Fe2 Pt3 (space group Fdd2)
functional: r²SCAN+DMFT at 600 K with a fixed double counting
daylight transmittance of a 10 nm film of the metal from dynamical mean-field theory: 17 %
band gap in the paramagnetic state (DMFT optics): 0.0 eV
∫σ_DMFT(ω)dω/∫σ_band(ω)dω for ħω below 0.5 eV: 61 %
DMFT absorption coefficient at 5000 nm: 31.0 per μm
reflectivity at 5000 nm (DMFT): 85 %
solar-weighted absorptance of a smooth, flat surface from dynamical mean-field theory: 31 %